First-principles data

When LaCuSnSb (P4/nmm) is calculated with DFT-PBEsol, the formation enthalpy is -0.63 eV per atom. We ran r²SCAN+rVV10 on BaRuP (P4/mmm) (nonmagnetic calculation) and found that its density ρ is 5.59 g/cm³, its E_coh is 5.08 eV per atom and its electronic DOS g(E_F) is 0.614 per eV per atom. When Al2O2Te (Cmmm) is calculated with DFT-HSE06, the computed smallest valence-to-conduction band separation at the same k-point is 1.39 eV. When ThCoP(112) (I4_1md) is calculated with RPBE, the energy of carbon adsorption with the revised Perdew–Burke–Ernzerhof (RPBE) functional is 2.36 eV. When KCuSc2S4 (P2_1/m) is calculated with DFT-r2SCAN, the formation enthalpy is -1.74 eV per atom. When BaAlBO4 (P6_3) is calculated with DFT-r2SCAN, the V/N is 12.7 Å^3/atom. When Ag3TaS4 (P-43m) is calculated with r²SCAN+rVV10, the total magnetic moment per atom is 0.00 Bohr magnetons per atom. We ran r²SCAN+rVV10 on Ba2IrPtGa2 (P21) and found that its formation enthalpy is -0.70 eV per atom.